Simulation summary

When an ordered monolayer of the alkyne C20H38 (Si-H* + R-C≡CH → Si-CH=CHR*, R = octadecyl) on Si(110), with one H on each top Si atom (3.19 molecules per nm², 2 per cell) is calculated with optB88-vdW on rev-vdW-DF2 geometries (remark: this kind of calculation missed its lab check; such changes were mostly too negative), the change in work function on coating (the step in the vacuum level, with no band bending) is -0.75 eV.

We ran r2SCAN with a full core hole on an O atom (of a hydroxyl; neighbours Ga at 1.89 Å (which has 4 O), Ga at 1.97 Å (5 O); H at 0.984 Å; 0.98 Å from the defect) at interstitial H (charge +1; as a hydroxyl; nearest metals Ga at 2.3 Å, Ga at 2.4 Å, In at 2.8 Å, Ga at 2.9 Å and In at 3.0 Å) in amorphous In-Ga-Zn oxide (In:Ga:Zn = 1:2:1) (1 eV broadening, energy scale calibrated to ZnO's measured peak) (remark: such values missed their lab check; a learned potential made the glass; includes a lasting rearrangement of the glass) and found that its onset of the O K-edge absorption (where the cross-section reaches 0.25 Mb) is 534.19 eV, its centroid of the O K-edge absorption (over 528 to 548 eV) is 539.30 eV, its peak energy of the O K-edge absorption (1st of 2 peaks) is 537.3 eV and its peak energy of the O K-edge absorption (2nd of 2 peaks) is 542.2 eV.